Calculated properties

When Sc₅MgAl₃ (space group P6₃/mcm, No. 193) is calculated with r2SCAN meta-GGA, the μ0M is 0.076 T and the Fermi-level spin polarization is 49 %.

When Tl₃CrU₃S₈ (space group R3̄m, No. 166) is calculated with r2SCAN+rVV10, the μ0M is 0.32 T and the Fermi-level spin polarization is 100 %.

We ran r2SCAN+rVV10 on C₈H₁₄CuN₄O₈ (space group P2₁/c, No. 14) and found that its μ0M is 0.037 T.

We ran r2SCAN+U on Rb₂CeInBr₆ (space group P2₁/c, No. 14) and found that its μ0M is 0.029 T.

We ran r2SCAN meta-GGA on Mn3B2 (space group P4/mbm) and found that its μ0M is 1.48 T and its Fermi-level spin polarization is 56 %.

When Fe₂P₃S (space group Pm, No. 6) is calculated with r2SCAN meta-GGA, the μ0M is 0.052 T and the Fermi-level spin polarization is -7 %.

When Mn3FeN4 (space group I-42m) is calculated with r2SCAN meta-GGA, the μ0M is 0.92 T and the Fermi-level spin polarization is 95 %.

When MgFeCrO₄ (space group P4₁22, No. 91) is calculated with r2SCAN+U, the μ0M is 0.32 T.